DFT results

cubic zinc-blende Zn₀.₆₇Mg₀.₃₃O with Ti substituted on 2.08% of the cation sites and 2.08% of the cation sites left vacant for charge compensation, fully relaxed, single Zn₃₀Mg₁₆TiO₄₈ SQS by DFT-LDA (remark: not checked against measurements) => lattice constant a 4.502 Å